Computed values

| compound | space group | case | functional | remark | result |
|---|---|---|---|---|---|
| hydroxylated monoclinic HfO2(-111), with 2.3 terminal OH and 2.3 bridging OH per nm² | - | reaction O-H* + Si3H8 → O-SiH2(SiH3)* + SiH4 (first ligand exchange), simulation cell of area 1.31 nm² | r2SCAN+rVV10 | this method missed its lab check on barriers | activation energy from the adsorbed state 0.91 eV; barrier height measured from the separated reactants 0.03 eV; backward activation energy from the adsorbed product complex 1.89 eV; overall activation energy (maximum energy increase from any state to any later state, including desorption) 0.91 eV |
| SiHCl3 adsorption on hydroxylated hexagonal La2O3(0001), OH coverage 10.0 nm⁻² | - | intact molecule, surface coverage 0.83 nm^-2 | r2SCAN+rVV10 | one of several forms of this termination; the surface is metastable, as it has a lower form; at best metastable, as a reacted form is lower in r2SCAN+rVV10 | minimum H-La distance between adsorbate H and surface La 2.57 Å; minimum Si-O distance between adsorbate Si and surface O 1.78 Å; shortest donor-H-to-acceptor distance in O-H···Cl hydrogen bonds from the surface 2.49 Å; largest Δr(Si–Cl) upon adsorption 0.252 Å; largest Δr(Si–H) upon adsorption 0.050 Å |
| AlN(0001), with three F for every four top Al atoms | - | surface Al atom (bonded to 3 N, and to C of the adsorbate; 1.8 Å below the adsorbate-free surface's top heavy atom) beside reacted GaMe3 (split into C2H6Ga (on Al and F) and CH3 (on Al)), coverage 1.00 per nm² | r2SCAN ΔSCF on r2SCAN+rVV10 geometries | its lab check passed, but had no case like this; the slab has an unscreened polarization field; the slab's own field lowers the top's lines by roughly 0.55 eV against the substrate's; its calibration, in a metal, may not carry over; other products may be lower | E_B(Al 2p3/2) (adsorbate-free surface E_vac = 0, calibrated to one experimental line) 80.51 eV |
| structural model 3 of the Si(001)/SiO2 interface | - | Si dangling bond (backed by three Si, a centre of the Pb family) near the interface, 0.9 Å into the Si from interface 1, total charge 0, reaction: Si-H + HF → Si-F + H2 | HISS | one path at one site in one model; not checked against measurements | ΔE_IS relative to a lone neutral passivated DB and HF gas -0.20 eV; E(TS) w.r.t. isolated passivated site (q = 0) + gas-phase HF 1.57 eV; reaction energy referenced to isolated reactants, with the products fully separated -0.79 eV |
| diamond cubic Si | - | Au_Si–Mn_i center, charge +1, spin 3/2, about C3v symmetry, nucleus: Si with 4 Si at 2.34 to 2.35 Å, 4.84 Å from the atom with the most spin, mean of 3 alike | r2SCAN on HSE06 geometries | may be spin-contaminated; sensitive to the k-mesh; the isotropic part lacks core polarization | ²⁹Si a_iso -9.02 MHz; ²⁹Si dipolar hyperfine coupling T (A∥ = a_iso + 2T) -0.84 MHz |
| ZrHfO4 | Pc, monoclinic | Al_Hf–W_Hf center, chemically ordered alloy, most stable configuration at every charge state | DD-r2SCAN | the supercell may bias an open shell's anisotropy; not checked against measurements | change in formation energy per unit tensile biaxial strain in the (001) plane for charge state -1 with the Fermi level at the valence band maximum 93 meV/%; strain derivative of the defect formation energy under uniaxial tension along [100], charge state -1, Fermi level at the VBM 24 meV/% |
| amorphous InGaO_x (In/Ga = 1/5) | - | O atom (bonded to 2 In and 2 Ga; 2.45 Å from the defect) at interstitial H (charge -1; as H on metal; nearest metals In at 1.8 Å, In at 2.0 Å, Ga at 2.8 Å, Ga at 2.8 Å and In at 3.2 Å) | DFT (r2SCAN) | not checked against measurements; a learned potential made the glass; usually not the lowest form at this charge; includes a lasting rearrangement of the glass; without the cell's charged background, about 0.2 eV higher per unit of positive charge; with the core hole its sign may differ | O 1s XPS binding energy shift (initial-state approximation) referenced to the mean of all O sites in the defect-free film 0.06 eV; initial-state contribution to the O 1s binding energy shift, referenced to the same atom with no defect present -0.38 eV |
| hydroxyl-terminated α-Al2O3(0001) (15.3 μ-OH/nm²) | - | loss peak (mostly the O-H stretch of OH bonded to two Al; the lower in wavenumber of 2 such) in the infrared difference spectrum (after less before, reacting groups only, field normal to the surface, 20 cm-1 line width) of the step O-H* + (O)2HfCl2* → (O)3HfCl* + HCl (earlier: HfCl4 binds at O-H and loses Cl as HCl, then the grafted group loses Cl as HCl to another O-H), simulation cell of 1.4 nm² | r2SCAN+rVV10 | not checked against measurements; the product may have lower forms | I_IR lost per cell (one line of equal height) 15 km/mol |
| cyclo[C(CH3)CH2CH2CH2CH] surface species on iridium (100) | - | - | r2SCAN+rVV10//rev-vdW-DF2 | the same calculation in rev-vdW-DF2 missed its lab check on binding energies | Gibbs adsorption energy within the harmonic approximation at 200 °C and 10 Pa -0.80 eV; Gibbs adsorption energy within the harmonic approximation at 300 °C and 10 Pa -0.51 eV; Gibbs adsorption energy within the harmonic approximation at 400 °C and 10 Pa -0.22 eV |
| In-Ga-Zn oxide (amorphous, 1:2:1 metal atomic ratio) | - | O atom (bonded to 2 Ga and 1 Zn; to 2 Ga and 2 Zn without the defect; 2.91 Å from the defect) at an O vacancy with one H 3.3 Å away (charge -1; as H on metal; the missing O was bonded to 2 Ga and 1 Zn; the metals nearest to the vacant site are In at 1.5 Å, Ga at 1.8 Å, Zn at 2.1 Å, In at 3.2 Å and Ga at 3.3 Å) | DFT (r2SCAN) | such values missed their lab check; a learned potential made the glass; metals trap two of the electrons, and in HSE06 such forms are almost never as stable as charge +1 | C_Q (e²qQ/h) of ¹⁷O 5.29 MHz; asymmetry parameter η of the electric field gradient tensor 0.13 |
| amorphous In-Ga-Zn oxide (In:Ga:Zn = 4:2:3) | - | mean spectrum of 48 random O atoms, defect-free, 1 eV broadening, energy scale calibrated to ZnO's measured peak | r2SCAN with half a core hole | such values missed their lab check; a learned potential made the glass | X-ray absorption onset E_onset at the O K edge (0.25 Mb criterion) 531.70 eV; centroid energy of the O K-edge absorption spectrum between 528 and 548 eV 538.78 eV; oxygen K-edge absorption peak energy (1st of 2 peaks) 535.0 eV; O K-edge absorption peak energy (2nd of 2 peaks) 538.2 eV |
| SiO2(101) (α-cristobalite, 4.9 single silanols/nm²) | - | reaction O-WF5* + Me2NNH2 → O-WF4(NHNMe2)* + HF (co-reactant's ligand exchange; following O-H* + WF6 → O-WF5* + HF; the grafted W is bonded to one O of the surface), simulation cell of area 1.63 nm² | HSE06-D3(BJ)//r2SCAN+rVV10 with a ωB97M-V cluster correction | r2SCAN+rVV10 missed its lab check on barriers | activation energy from the adsorbed state 1.27 eV; barrier height measured from the separated reactants 0.12 eV; backward activation energy from the adsorbed product complex 0.78 eV |
| tetragonal TaAl3 | I4/mmm, tetragonal | one added atom of tantalum, on the Al sublattice, displacing the host Al, D0_22 type | RPBE + dilute-defect thermodynamics | not checked against measurements; a host atom left its site as it relaxed; may not be converged with the cell's size | E_f,eff (low T, stoichiometric composition) 5.04 eV |
| amorphous InGaO_x (In/Ga = 2/1) | - | In atom (with a share of the trapped electrons; neighbours O at 2.14, 2.20 and 2.38 Å; nearest metal In at 3.33 Å; 2.53 Å from the defect) at interstitial H (charge -1; as a hydroxyl; nearest metals Ga at 2.4 Å, In at 2.5 Å, In at 2.7 Å, In at 2.9 Å and In at 3.0 Å) | r2SCAN ΔSCF | not checked against measurements; a learned potential made the glass; the structure isn't a minimum in HSE06; it may ionize in a larger cell; metals trap two of the electrons, and in HSE06 such forms are almost never as stable as charge +1; without the cell's charged background, about 0.2 eV higher per unit of positive charge | In 3d core-level shift (CLS) from the mean In binding energy in the pristine film -1.19 eV |
| one H atom on free-standing monolayer 1H-MoS2 with two S vacancies, one in each face and as close as they can be | - | - | RPBE-D3(0) on r2SCAN+rVV10 geometries | r2SCAN+rVV10 missed the one such barrier measured; partly strain, at r2SCAN+rVV10's lattice constant | transition-state energy for permeation relative to the free atom -2.21 eV; transition-state energy for crossing the sheet vs. ½ H2 0.07 eV; TS energy for passing through the layer relative to the pristine-layer adatom -1.53 eV |
| Cl transfer from adsorbed Ti(CH3)Cl2 to the Si/Ti-terminated C54-TiSi2(131) surface (unit cell with a < b < c) to give Ti(CH3)Cl* and Cl* | - | - | rev-vdW-DF2 | this method missed its lab check | activation energy from the adsorbed reactant 0.77 eV |
| the reaction HfBr4* + SiI3* → HfBr3* + SiBrI3* on Si-terminated HfSi(210) (axes b < c < a) | - | - | harmonic transition-state theory on optB88-vdW//rev-vdW-DF2 | the same calculation in rev-vdW-DF2 missed its lab check on barriers; an adsorbate has partly split; close to its periodic image, so may depend on the cell's size; only an estimate, as no saddle converged; a reactant or product has no intact minimum | 200 °C forward rate constant per site at unit coverages, log10(k/s⁻¹) 6.6; 300 °C forward rate constant per site at unit coverages, log10(k/s⁻¹) 7.6; 400 °C forward rate constant per site at unit coverages, log10(k/s⁻¹) 8.4 |
| Ti substituting for Sc at the coincidence interface of Al3Sc(111) with O-terminated α-quartz SiO2(0001) | - | one solute atom per 0.87 nm², matched at 3:4 surface cells, rotated by 30°, SiO2 strained by 1.7% and 1.7% | RPBE | not checked against measurements; an idealized interface, with no sites tried inside the SiO2; the partner has distorted; a lower structure may exist | ΔE_seg for the lowest-energy segregation site, bulk Al3Sc substitutional reference (negative = attractive) -0.19 eV |
| H-terminated Ge(111) (one H per surface Ge atom) | - | etch step (*Ge)SiH3 + HF(g) → *GeH + SiH3F(g) (HF breaking the last Si-Ge back bond), in-plane cell area of 1.25 nm² | HSE06-D3(BJ)//r2SCAN+rVV10 with a ωB97M-V cluster correction | not checked against measurements | reactant adsorption energy (negative if bound) -0.15 eV; ΔE_rxn with reactants and products at infinite separation -0.81 eV; energy of the adsorbed products relative to the separated reactants -0.97 eV; desorption energy of the gas-phase product 0.16 eV |
| baddeleyite (ZrO2) | - | Te_O, charge -1, spin 1/2, on the O site with 3 Zr at a mean 2.09 Å, about C1 symmetry, nucleus: Zr with 6 O at 2.11 to 2.26 Å and 1 Te at 2.60 Å, with the most spin | PBEsol on HSE06 geometries | hardly checked against measurements for such a metal; the orbital term is left out, and may be large; the isotropic part lacks core polarization | anisotropic component (A∥ − A_iso)/2 of the ⁹¹Zr hyperfine tensor 9.21 MHz |
| zinc-blende GaP | - | S_P–H_i center, global-minimum configuration found for each charge state | DFT (r2SCAN) | not checked against measurements | lowest eigenvalue of the elastic dipole tensor in charge state 0 (positive for lattice expansion) 2.7 eV; middle principal value of the elastic dipole tensor P_ij at q = 0 (positive = expands the crystal) 2.7 eV; highest principal component of the elastic dipole tensor, P_max (charge state 0, positive for expansion of the host) 5.1 eV |
| TeO2 in the amorphous state | - | reaction Te-O + NH3 → Te-NH2 + H-O of one molecule with one Te-O bond, at one 1.84 Å bond picked for a low transition state, with the attacked Te bonded to 4 O, and the leaving O to 1 Te | r2SCAN on r2SCAN+rVV10 geometries | not checked against measurements; a learned potential made the glass | energy of the unreacted molecule adjacent to the bond vs. the isolated molecule and guest-free glass 0.41 eV |
| GaAs (F-43m) with Zr on 3.12% of the Ga sites (6.9×10²⁰ cm⁻³) | - | periodic array of neutral dopants, at the undoped r2SCAN lattice, no spin-orbit coupling | TASK on r2SCAN geometries | not checked against measurements | calculated center of gravity of the majority-spin in-gap impurity band relative to the valence-band maximum 1.42 eV; calculated lower edge of the majority-spin in-gap impurity band relative to the VBM 1.32 eV; calculated in-gap IB maximum, E_max − E_v (majority spin) 1.53 eV; in-gap impurity band filling (majority spin) 50 %; Zr site-projected character of the majority-spin impurity band (IB) within the bandgap 70 %; contribution of the atoms neighboring Zr to the majority-spin in-gap impurity band 4 % |
| beta-Ga2O3 | - | Li_Ga–N_O center, charge +1, at a 3-fold site of O and a 4-fold site of Ga, C1 symmetry, atom: the defect's Li, with 4 O, 1 N and 1 Ga as neighbours | DFT (r2SCAN) | - | Einstein wavenumber ν̃_E in the stiffest direction with the remaining atoms held fixed 663 1/cm; Einstein-oscillator wavenumber ν̃_E for one atom vibrating along its second-stiffest axis in an otherwise rigid lattice 447 1/cm; Einstein-oscillator wavenumber ν̃_E for one atom vibrating along its axis of smallest force constant in an otherwise rigid lattice 368 1/cm |